Simulation summary

formula; symmetry; case; lab value; theory; remark; result
NbOBr₂; C2; -; -; r²SCAN+rVV10; -; net magnetic moment μ 0.00 μ_B/atom
BaIr2SiP; I4mm; -; -; r2SCAN; -; calculated bandgap energy 0.00 eV
ZrTiPd₂ intermetallic; Pmmn; treated as non-magnetic; -; r2SCAN; -; "mass per unit volume 8.35 g/cm3; E_coh per atom 5.21 eV per atom; DOS at the Fermi level 0.527 per eV per atom"
AcPdP (actinium palladium phosphide); Immm; -; -; r2SCAN; -; net magnetic moment μ 0.00 μ_B/atom
Er₂Pt intermetallic; Fm-3m; (110) face; -; r2SCAN; -; surface energy γ 1.16 J m⁻²
Rb₂CaH₄ (rubidium calcium hydride); I4/mmm; -; -; r2SCAN; -; "mass per unit volume 2.41 g/cm3; signed distance to the hull of all other phases (positive above) 4 meV/atom; E_coh per atom 2.28 eV per atom"
Nb₃WC₄ (niobium tungsten carbide); Pm-3m; -; -; r2SCAN; -; E_f -0.41 eV per atom
Si: silicon with 2 Pt and 2 H added, structure 23f818; -; -; -; our DFT code (PBEsol); -; relative energy (starting structure = 0) -1.05 eV
Ni₆InTe₂ (nickel indium telluride); I4mm; -; -; r²SCAN+rVV10; -; atomic volume 14.9 Å³ per atom
Ba₃Ca₃IrPt₂ intermetallic; P-62m; Hᵢ center; -; r2SCAN; -; "binding energy of an extra hydrogen atom to the host lattice 0.80 eV; ΔV on adding one H atom 6.4 Å3; Δμ_tot of the cell upon incorporation of a single H atom 0.00 μB"
TbAl2; Fd-3m; -; -; BEEF-vdW; -; atomic volume 20.3 Å³ per atom
TlCuBeSe₂ (thallium copper beryllium selenide); Cmme; -; -; r2SCAN; -; atomic volume 20.8 Å³ per atom
Al-doped 4H-SiC (10^19.1 cm⁻³) grown at 1800 °C with an anion share of 0.8; -; -; -; our DFT code (r²SCAN); -; "log10 of the hole concentration in cm⁻³ 18.34; common logarithm of the compensating charge per cubic centimetre 13.07; chemical potential excess over saturation -0.930 eV"
CsLi₂Sb (cesium lithium antimonide); P6₃/mmc; -; -; r2SCAN; -; "mass per unit volume 3.43 g/cm3; E_coh per atom 2.30 eV per atom"
perovskite SrHfS3; Pnma; (100) surface; -; r²SCAN+rVV10; -; ionisation energy 6.35 eV
YNbN₂ (yttrium niobium nitride); R-3m; -; -; r2SCAN; -; DOS at the Fermi level 0.374 per eV per atom
ZrAu₅Al₂ intermetallic; P4/mmm; (001) face; -; r2SCAN; -; surface energy γ 0.88 J m⁻²
CuScO₂ grown in a hydrogen ambient (10^−0.5 bar, 775 °C, anion share 0.42, Cu share 0) with Mg at a doping level of 10^17.45 cm⁻³ and given a post-growth anneal at 550 °C; -; -; -; VASP (PBEsol); hydrogen from H2 or its compound with the anion, whichever gives it the lower chemical potential; acceptor depth 0.256 eV
Rh2O3(II)-type In₂O₃; -; -; In2O3 (cubic, Ia-3): formation enthalpy = -925.79 kJ/mol (298.15 K); r2SCAN; -; E_f -1.81 eV per atom
LuHfCu₄ intermetallic; P4/mmm; -; -; r2SCAN; the magnetic order is undecided; net magnetic moment μ 0.04 μ_B/atom
Zn2P2SeS5; P21/m; -; -; HSE06+D3; -; E_f -0.51 eV per atom
Rb2NiF6; Fm-3m; -; -; r2SCAN; -; "mass per unit volume 3.84 g/cm3; signed distance to the hull of all other phases (positive above) -119 meV/atom; E_coh per atom 3.77 eV per atom"
Cs2NaAgH4; I-4; -; -; HSE06; -; calculated bandgap energy 3.64 eV
dimer configuration with oxygen bridging H–Si on the left and Si(NH)(NH)–OCH₃ on the right; -; -; -; PBE; -; "combined strain and steric hindrance energy 1.43 eV per dimer; ionisation energy 3.79 eV"